With r2SCAN, we obtain for monoclinic Ca3TaO6 [C2/m, monoclinic] a log moment slope with log volume of 0.19 and a hydrostatic bulk modulus of 116 GPa.

Calculations on hexagonal Sc6IrP2 [P-62m, hexagonal] with r2SCAN yield a log moment slope with log volume of 0.34 and a hydrostatic bulk modulus of 97.0 GPa.